DFT results

At the RPBE level, OH on clean Cu(111) (associative (non-dissociative) adsorption at 1.14 nm⁻²) shows a shortest O(adsorbate)-Cu(surface) bond length of 2.06 Å.